{"formula": "BaMgAg2Al", "sg": "I-4m2", "xc": "hybrid DFT (HSE06)", "incompressibility [GPa]": 41}
{"formula": "La3Y3Zn3Al2Ga", "sg": "Imm2", "xc": "MACE-MPA-0 (machine-learned potential)", "incompressibility [GPa]": 53}